- Sm-doped tetragonal (P42/nmc) Hf$_{0.5}$Zr$_{0.5}$O$_{2}$ with Sm on 6.25% of cation sites and compensating vacancies on 1.56% of O sites, zero stress, one Hf$_{15}$Zr$_{15}$Sm$_{2}$O$_{63}$ special quasirandom structure (SQS): HSE06 on r²SCAN+rVV10 geometries (remark: the same calculation in r2SCAN+rVV10 missed its lab check; the tetragonal cell is distorted, and is tetragonal only on average) E − E_Pca2_1 16.3 meV per formula unit
- non-polar orthorhombic (Pbcn) HfO2 with In on 6.25% of the cation sites and compensating vacancies on 1.56% of the O sites, stress-free, one quasi-random Hf30In2O63 cell: DFT-PBEsol (remark: not checked against measurements) E − E_Pca2_1 71.4 meV per formula unit
- Mn-doped orthorhombic Pbcn Hf$_{0.5}$Zr$_{0.5}$O$_{2}$ with 3.12% of cation sites doped and charge-compensating O vacancies on 1.56% of O sites, zero stress, one Zr$_{16}$Hf$_{15}$MnO$_{63}$ special quasirandom structure (SQS): HSE06 on r²SCAN+rVV10 geometries (remark: not checked against measurements) E − E_Pca2_1 40.4 meV per formula unit
- tetragonal (P42/nmc) HfO2 with Al on 12.5% of the cation sites and compensating vacancies on 3.12% of the O sites, with the dopants clustered on neighbouring sites, stress-free, Hf28Al4O62 cell: DFT (LDA) (remark: the same calculation in r2SCAN+rVV10 missed its lab check; the tetragonal cell is distorted, and is tetragonal only on average) E − E_Pca2_1 -3.2 meV per formula unit
- monoclinic (P21/c) Hf0.5Zr0.5O2 with S on 3.12% of the anion sites, stress-free, one quasi-random Hf16Zr16O62S2 cell: DFT-r2SCAN (remark: not checked against measurements) E − E_Pca2_1 -59.8 meV per formula unit
- antipolar orthorhombic (Pbca) Hf0.5Zr0.5O2 with Gd on 12.5% of the cation sites, Si on 6.25% of the cation sites and compensating vacancies on 3.12% of the O sites, stress-free, one quasi-random Hf13Zr13Gd4Si2O62 cell: HSE06 on r²SCAN+rVV10 geometries (remark: not checked against measurements; a more distorted form of the stress-free polar phase is lower) E − E_Pca2_1 18.3 meV per formula unit
- m-phase HfO$_{2}$ (P21/c) containing lutetium at 3.12% and niobium at 3.12% of all cations, zero stress, one Hf$_{30}$LuNbO$_{64}$ special quasirandom structure (SQS): DFT-r2SCAN (remark: not checked against measurements) E − E_Pca2_1 -59.2 meV per formula unit
- oxygen-deficient antipolar Pbca Hf$_{0.5}$Zr$_{0.5}$O$_{2}$ with cation fractions of 6.25% La and 6.25% Al compensated by vacancies at 3.12% of the oxygen positions, zero stress, one Hf$_{14}$Zr$_{14}$La$_{2}$Al$_{2}$O$_{62}$ special quasirandom structure (SQS): DFT (LDA) (remark: not checked against measurements; the polar phase is strongly distorted) E − E_Pca2_1 -8.2 meV per formula unit
- Pb-doped tetragonal (P42/nmc) ZrO$_{2}$ with Pb on 9.38% of cation sites and compensating vacancies on 4.69% of O sites, zero stress, one Zr$_{29}$Pb$_{3}$O$_{61}$ special quasirandom structure (SQS): r²SCAN+rVV10 (remark: this method missed its lab check; the tetragonal cell is distorted, and is tetragonal only on average) E − E_Pca2_1 -25.7 meV per formula unit
- 6.25 cat.% La-doped tetragonal (P42/nmc) HfO$_{2}$ with charge-compensating vacancies on 1.56% of the oxygen sites and the dopants filling consecutive cation planes perpendicular to the c axis of the polar phase, variable-cell relaxation to zero stress, Hf$_{30}$La$_{2}$O$_{63}$ supercell: HSE06 on r²SCAN+rVV10 geometries (remark: the same calculation in r2SCAN+rVV10 missed its lab check; the tetragonal cell is distorted, and is tetragonal only on average) E − E_Pca2_1 4.5 meV per formula unit
- Hf$_{0.5}$Zr$_{0.5}$O$_{2}$ in the tetragonal P42/nmc phase with 9.38% anion-site N substitution and compensating vacancies on 4.69% of the O sites, zero stress, one Hf$_{16}$Zr$_{16}$O$_{55}$N$_{6}$ special quasirandom structure (SQS): r²SCAN+rVV10 (remark: this method missed its lab check; a more distorted form of the stress-free polar phase is lower) E − E_Pca2_1 -51.6 meV per formula unit
- antipolar orthorhombic ZrO$_{2}$ (space group Pbca) in which aluminum substitutes for 3.12% of the cations and fluorine for 1.56% of the anions, zero stress, one Zr$_{31}$AlO$_{63}$F special quasirandom structure (SQS): r²SCAN+rVV10 (remark: not checked against measurements) E − E_Pca2_1 -2.0 meV per formula unit
- Ce:Hf$_{0.5}$Zr$_{0.5}$O$_{2}$ in the non-polar Pbcn phase, 6.25% Ce on cation sites, zero stress, one Hf$_{15}$Zr$_{15}$Ce$_{2}$O$_{64}$ special quasirandom structure (SQS): HSE06 on r²SCAN+rVV10 geometries (remark: not checked against measurements) E − E_Pca2_1 23.2 meV per formula unit
- m-phase HfO$_{2}$ (P21/c) containing lanthanum at 6.25% and tantalum at 6.25% of all cations, zero stress, one Hf$_{28}$La$_{2}$Ta$_{2}$O$_{64}$ special quasirandom structure (SQS): DFT (LDA) (remark: not checked against measurements) E − E_Pca2_1 -28.3 meV per formula unit
- monoclinic (P21/c) Hf0.5Zr0.5O2 with Pb on 3.12% of the cation sites and compensating vacancies on 1.56% of the O sites, stress-free, one quasi-random Zr16Hf15PbO63 cell: DFT-r2SCAN (remark: not checked against measurements) E − E_Pca2_1 -39.1 meV per formula unit
- antipolar orthorhombic (Pbca) ZrO2 with La on 12.5% of the cation sites and F on 6.25% of the anion sites, stress-free, one quasi-random Zr28La4O60F4 cell: r²SCAN+rVV10 (remark: not checked against measurements) E − E_Pca2_1 -3.5 meV per formula unit